compound & symmetry & system & theory & remark & result \\
\hline
gaseous CoCp(CO)(SMe2) & - & name: carbonyl(cyclopentadienyl)(dimethyl sulfide)cobalt & B2GP-PLYP-D3(BJ)//ωB97X-D3(BJ) & not checked against measurements; spin-contaminated & vertical electron detachment energy of the weakly bound anionic fragment complex 1.34 eV \\
rutile GeO2 & - & gallium-silicon pair (GaGe–SiGe), charge-state-specific ground-state geometry & DD-r2SCAN & not checked against measurements & charge-state -1 relaxation volume, Fermi level pinned to the valence band edge -1.4 Å³; relaxation volume of the defect with charge -1, electron chemical potential at the CBM -9.7 Å³; change in formation energy per unit tensile biaxial strain in the (001) plane for charge state -1 with the Fermi level at the valence band maximum 19 meV/%; formation energy change per unit tensile strain under [100] uniaxial stress, q = -1, EF at the valence band maximum 5 meV/% \\
W(110)/m-HfO2(010)/W(110) MIM structure with 5.6 added oxygen atoms per nm² & - & Hf atom (bonded to 6 O at 2.01 to 2.74 Å and 1 W at 3.22 Å; 2.0 Å from the defect's centre; 2.6 Å into the monoclinic HfO2(010) from the electrode's outer plane) at an O vacancy (1.9 Å into the monoclinic HfO2(010) from the electrode's outer plane) in a stack & r2SCAN & one small model of the interface & ground-state Bader charge of Hf 2.48 e; number of electrons gained by the core-ionized atom in bands within ~1 eV of EF 0.54 \\
OH-terminated SiO2(101) (α-cristobalite, single silanols, 4.9 OH nm⁻²) & - & etch step (*CH2)SiF3 + HCl(g) → *CH3 + SiClF3(g) (HCl breaking the last Si-C back bond), periodic slab with a lateral area of 1.63 nm² & r2SCAN+rVV10 & - & position of the slab's highest filled level prior to reaction, with the vacuum level set to zero -8.29 eV; E_LUMO (slab, before reaction, vs. vacuum) -1.57 eV; difference in outward supercell dipole between the transition state and the starting surface (TS minus surface) -0.23 e Å \\
surface reaction SiH2I2(ads) → SiHI2(ads) + H(ads) on Co/Si-terminated CoSi(100) initially covered with 8.5 Cl adatoms per nm² & - & simulation cell of 1.17 nm² in the surface plane & harmonic transition-state theory on RPBE//rev-vdW-DF2 & the layer rearranges into a higher form than its reference, and a lower one may exist & base-10 logarithm of the reaction probability per incident gas molecule at 300 °C, if not blocked by the layer -34.0 \\
protonolysis reaction Si(CH3)3(NH2)(g) + NH3(g) → Si(CH3)2(NH2)2(g) + CH4(g) & - & - & r2SCAN-D4//ωB97X-D3(BJ) & - & ΔH of reaction at 298 K -68.3 kJ/mol \\
(10-10) surface of AlN with one OH group bound to each outermost aluminum atom and one hydrogen atom to each outermost nitrogen atom & - & Cl atom (bonded to B; accepting an H bond from O; one of 3 alike) of intact adsorbed BCl3, adsorbed at an areal density of 1.08/nm² & r2SCAN+rVV10 & the surface is metastable, as it has a lower form; a bond of the surface opens & r(Cl-B) 1.91 Å; H···A distance as acceptor A in O–H···A 2.37 Å; height z (z = 0 at the top heavy atom of the adsorbate-free surface) 1.6 Å \\
amorphous oxide of In and Zn in the atomic ratio 2:1 & - & In atom (neighbours O at 2.13, 2.16, 2.18, 2.21 and 2.61 Å; H at 1.81 Å; nearest metal In at 3.24 Å; 1.81 Å from the defect) at interstitial H (charge -1; as H on metal; nearest metals In at 1.8 Å, In at 1.9 Å, In at 3.0 Å, In at 3.4 Å and Zn at 3.7 Å) & LAK ΔSCF on r2SCAN geometries & not checked against measurements; a learned potential made the glass; usually not the lowest form at this charge; includes a lasting rearrangement of the glass; without the cell's charged background, about 0.2 eV higher per unit of positive charge & ΔBE(In 3d) relative to the In mean in the defect-free film 0.10 eV \\
Ta(NMe2)5 adsorbed on hydroxylated monoclinic HfO2(001), with 7.6 bridging OH per nm² & - & coverage 0.95 per nm², intact & RPBE-D3//r2SCAN+rVV10 & not checked against measurements & Ead (negative values indicate attraction to the surface) -1.17 eV \\
gas-phase reaction CH2CNCCH → CH2CN + CHC & - & - & optB88-vdW//PBE0-D3(BJ) & not checked against measurements & molar reaction enthalpy at 298 K 374.2 kJ/mol \\
AlCo & #221 & uniaxial tension along [100] superimposed on a constant hydrostatic pressure of 4 GPa, other stress components relaxed, stress and strain relative to the hydrostatic state & RPBE & past the first instability in r2SCAN & true stress in tension at 42.5% strain 36.1 GPa; true stress in tension at 45% strain 38.1 GPa; true stress in tension at 47.5% strain 39.7 GPa; true stress in tension at 50% strain 41.2 GPa; true stress in tension at 52.5% strain 42.2 GPa; true stress in tension at 55% strain 43.1 GPa \\
dissociation of adsorbed Al(CH2CHCH2)(N(CH3)2) into adsorbed Al(CH2CHCH2) and adsorbed N(CH3)2 on Al-terminated Ni2Al3(10-11) & - & - & optB88-vdW//rev-vdW-DF2 & this method puts whole depositions too far uphill & energy of reaction with all species adsorbed separately 0.25 eV \\
Cl-terminated Si0.5Ge0.5(100)-(2×1) with one Cl per dimer atom & - & etch step (*Si)2GeCl2 + HCl(g) → (*Si)GeCl3 + *SiH (HCl breaking the Ge-Si back bond; once the site has reacted with 1 HCl), at the Ge atom initially bonded to two Cl (2.17, 2.19 Å) and two Si (2.41, 2.43 Å), 2.43 Å bond cleaved, 1.22 nm² surface cell & HSE06-D3(BJ)//r2SCAN+rVV10 & r2SCAN+rVV10 missed its lab check on barriers; includes the strain of a crowded layer; one random arrangement of the alloy & activation energy from the adsorbed state 1.93 eV; transition state energy ETS referenced to the free reactants 1.72 eV; Ea,rev 2.00 eV; overall activation barrier ΔE‡ (largest uphill difference between any state and a subsequent one) 1.93 eV \\
layered hexagonal (held flat) GaN with Ca on 8.33% of the cation sites and Si on 8.33% of the cation sites & - & clamped to the wurtzite phase's (0001) plane at -2% biaxial strain, one quasi-random Ga40Ca4Si4N48 cell & r2SCAN+rVV10 & - & average effective coordination number of N 3.0; mean bond length of nitrogen atoms 1.843 Å \\
amorphous oxide of In and Ga in the atomic ratio 1:2 & - & Ga atom (bonded to 5 O; 2.66 Å from the defect) at an O vacancy holding one H (charge +1; as H on metal; the missing O was bonded to 2 Ga; nearest metals Ga at 1.8 Å, Ga at 2.0 Å, Ga at 2.7 Å, In at 3.3 Å and In at 3.6 Å) & r2SCAN & not checked against measurements; a learned potential made the glass; without the cell's charged background, about 0.2 eV higher per unit of positive charge; with the core hole its sign may differ & initial-state contribution to the Ga 1s binding energy shift from the average over Ga atoms in the defect-free film -0.04 eV; initial-state gallium 1s core-electron binding energy minus that of the same atom without the defect 0.05 eV \\
a-InGaZnO (In:Ga:Zn = 1:4:1) & - & In atom (bonded to 5 O; to 6 O without the defect; 2.60 Å from the defect) at interstitial H (charge -1; as a hydroxyl; nearest metals Zn at 2.4 Å, Ga at 2.5 Å, In at 2.6 Å, Zn at 2.7 Å and Zn at 2.7 Å) & r2SCAN & such values missed their lab check, which had only other elements; a learned potential made the glass; it may ionize in a larger cell; metals trap two of the electrons, and in HSE06 such forms are almost never as stable as charge +1 & ¹¹⁵In NMR quadrupolar coupling parameter C_Q 202 MHz; quadrupolar asymmetry 0.57 \\
bare Mo(110) & - & band of the rock of CH3 bonded to three Mo (the lower in wavenumber of 2 such; one mode per cell) at the reacting site after the step OMe* → O* + CH3* (earlier: OMe is adsorbed alone), 1.1 nm² cell & rev-vdW-DF2 & such values missed their lab check in r2SCAN+rVV10; the product may have lower forms & harmonic wavenumber 504 cm^-1 \\
orthorhombic Ta2Bi2SrO9 & #36 & magnesium in an interstitial position (Mg(i)) & r2SCAN & - & Mg–O nearest-neighbour bond length for charge +2 1.90 Å; Mg–O nearest-neighbour bond length for charge 0 1.90 Å \\
theta-Al2O3 & - & fluorine-hafnium pair (FO–HfAl), charge -1, spin 1/2, on the O site with 3 Al at a mean 1.83 Å and the Al site with 6 O at a mean 1.93 Å, about C1 symmetry, nucleus: O with 3 Al at 1.79 to 2.03 Å and 1 Hf at 2.19 Å, 2.19 Å from the atom with the most spin & HSE06 & - & ¹⁷O Fermi contact term -16.4 MHz; ¹⁷O anisotropic HFCC A_aniso (A∥ = A_iso + 2A_aniso) -6.77 MHz; ¹⁷O quadrupole coupling constant 1.98 MHz; η_EFG 0.74; N↑ − N↓ in the atom's Voronoi cell 0.057 electrons; s-orbital spin population in the atom's PAW sphere 0.002 electrons \\
Co in place of one Cu atom 4.1 Å below the Cu(111) surface & - & - & r2SCAN+rVV10 on rescaled rev-vdW-DF2 geometries & the same calculation in rev-vdW-DF2 missed its lab check on pure metals; its moment differs between functionals, so its structure may too & substitution energy relative to bulk Cu and ferromagnetic bulk Co 0.50 eV \\
missing oxygen atom with 2 added fluorine atoms near the GaN(1-100)/SiO2 interface & - & 0.7 Å into the a-SiO2 from interface 1 & HSE06 & one site in one model; shallow levels aren't counted & equilibrium trap charge state with the Fermi level at Ev of GaN 1 e; charge state with the lowest formation energy for EF at the CBM of GaN 0.00 e \\
stibnite Sb2S3 & #62 & potassium replacing antimony (KSb), substitutional on Wyckoff letter c (multiplicity 4), sulfur coordination number 6, mean neighbour distance 2.84 Å & r2SCAN+rVV10 with HSE06 band edges & - & (2-/0) thermodynamic transition level above the valence band edge 0.50 eV; (2-/0) thermodynamic transition level below the conduction band edge 1.32 eV \\
Si_2O≡Si• dangling bond with added NH2, near the Al2O3/Si(001) interface & - & distance from interface 2 0.6 Å, within Si, underside (001) face adjoining Al2O3 & r2SCAN & one site in one model; the site was built around H, so may be tight; a lower structure may be missing; the passivant also bonds to other atoms; not checked against measurements & passivation reaction energy (negative = exothermic) with N2 and H2 molecules as reservoirs, EF at mid-gap of Si -2.81 eV; E(products) − E(reactants) for passivation by NH3 yielding 1/2 H2, with εF at silicon midgap -1.82 eV \\
amorphous oxide of In and Zn in the atomic ratio 1:2 & - & O atom (bonded to 2 In and 1 Zn; to 3 In and 1 Zn without the defect; 3.00 Å from the defect) at an O vacancy holding one H (charge +1; as H on metal; the missing O was bonded to 1 In and 3 Zn; nearest metals Zn at 1.9 Å, Zn at 1.9 Å, In at 2.4 Å, Zn at 2.8 Å and In at 3.0 Å) & LAK on r2SCAN geometries & such values missed their lab check; a learned potential made the glass; includes a lasting rearrangement of the glass & ¹⁷O NMR quadrupolar coupling parameter C_Q -3.41 MHz \\
bixbyite In2O3 & Ia-3 & Ir on In's site, on the In site with 6 O neighbours at a mean 2.18 Å, net spin 2 μB at charge +2 and 1 μB at charge +1 & DD-r2SCAN & such values missed their lab check & emission bandwidth at 0 K for electron capture by a center of charge +2 0.49 eV \\
amorphous oxide of Ga and Zn in the atomic ratio 1:2 & - & O atom (bonded to 4 Zn at 1.93 to 2.26 Å), undefected host, quenched structure no. 4 & r2SCAN & such values missed their lab check; a learned potential made the glass & ¹⁷O NMR quadrupolar coupling parameter C_Q 3.85 MHz; quadrupolar asymmetry 0.35 \\
Ni & #225 & isolated 1.21 nm thick (100) slab, 7-layer slab at 300 K, current in the [001] direction & RPBE on rescaled PBEsol geometries & not checked against measurements & ballistic conductance per unit width 24.7 G₀/nm; ballistic conductance per unit area 1.54 ×10¹⁵ S/m²; ballistic conductance per unit area relative to bulk 0.873; relative conductivity σ/σ_bulk (constant-τ approximation, same τ for both) 0.853; majority-spin ballistic conductance fraction G_maj/(G_maj + G_min) 31 % \\
clean Ir(111) surface & - & band of the antisymmetric deformation of CH3 bonded to Pt (mixed with the antisymmetric deformation of CH3 bonded to C; antisymmetric deformation of CH3 bonded to Ir; 5 modes per cell) at the reacting site after the step Pt(MeCp)Me3 → Pt(MeCp)Me2* + Me*, lateral cell size 1.0 nm² & rev-vdW-DF2 & such values missed their lab check in r2SCAN+rVV10; other bonds also changed, which the equation doesn't show; the product may have lower forms & ω_harm (intensity-weighted mean) 1404 cm^-1 \\
reaction Rh(EtCp)* → Rh(cyclo[C(CHCH3)CHCHCHCH])* + H* on Rh(100) & - & - & r2SCAN+rVV10//rev-vdW-DF2 & the same calculation in rev-vdW-DF2 missed its lab check & activation energy (Ea) relative to the adsorbed reactant state 0.86 eV \\
CdF2(111) & - & reaction CdI* + F* → Cd vacancy + CdFI(g) at a top Cd atom (originally bonded to 7 F), 1.50 nm² cell & HSE06-D3(BJ)//r2SCAN+rVV10 & not checked against measurements & desorption energy of the etching product 4.29 eV \\
the aqueous cleavage of the Si-O bond of SiF3-OSiH3 (a cluster model of SiO2) by water (helped by acetic acid) & - & 3 further explicit waters, etchant at 1 mol/L, associative path & PBE0-D3(BJ)/SMD//B3LYP-D4 & this method missed its lab check & ΔG of the reactant complex vs. separated reactants (25 °C) 27.4 kJ/mol; Gibbs free energy of the first intermediate (adduct) relative to the separated reactants at 25 °C 13.9 kJ/mol; Gibbs free energy of TS2 (Si–O bond formation) relative to the separated reactants at 25 °C 32.9 kJ/mol; free energy of intermediate 2 (an adduct) with respect to the isolated reactants at 25 °C 13.0 kJ/mol; Gibbs energy ΔG of transition state 3 (involving 2 hydrogen transfers) at 25 °C referenced to the reactants at infinite separation 24.7 kJ/mol; Gibbs free energy change for forming the third intermediate (adduct) from the isolated reactants at 25 °C 25.7 kJ/mol \\
MgZnO2, Pmc2₁ phase, with 12.5% of Zn replaced by Ga (2.6 × 10^21 cm^-3) & - & non-SOC calculation, ordered alloy host at its undoped r2SCAN lattice constants, periodic neutral impurity array & r2SCAN & the same calculation in HSE06 missed its lab check & Fermi energy measured from the top of the valence band 4.113 eV; absorption-edge blueshift 1.482 eV; electron optical effective mass 0.603 m₀; bare plasma frequency ωp 2.46 eV \\